Q: What does transition-state theory on r2SCAN+rVV10 (no better than guessing on published processes) give for the initial uptake of bis(ethylcyclopentadienyl)ruthenium after the inhibitor N,N-dimethylaniline (100 Pa; a layer with a one-molecule gap in each cell wherever it stays) on clean Ru(0001) vs. a-Si3N4 bearing 4.3 NH2/nm² and 4.3 NH/nm² (precursor gas at 10 Pa) (remark: this method missed its lab check on sticking probabilities; first steps on ideal surfaces, not a film's selectivity; one patch of a glass that a learned potential made; the slab has a lower form; this approach missed its lab check on selectivity; uptake on Ru(0001) is rough; uptake on Si3N4 is rough)?
A: The log10(R_Ru(0001)/R_Si3N4) for uptake at 150 °C is 24.2, the log10(R_Ru(0001)/R_Si3N4) for uptake at 250 °C is 20.6 and the log10(R_Ru(0001)/R_Si3N4) for uptake at 350 °C is 18.1.